Task: estimate the PBEsol result for the band of the rock of CH3 bonded to Si (the highest in wavenumber of 3 such; 3 modes per cell) at the reacting site before the step O-SiMe3* + MgCp2 → O-Mg(C5H5)* + Si(C5H5)Me3 (earlier: SiMe3(NMe2) binds at O-H and loses NMe2 as HNMe2) on Q³ α-cristobalite SiO₂(101) surface (4.9 SiOH nm⁻²) (1.6 nm² per periodic cell) (remark: such values missed their lab check in r2SCAN+rVV10).
Answer: harmonic vibrational frequency (intensity-weighted average) 831 cm^-1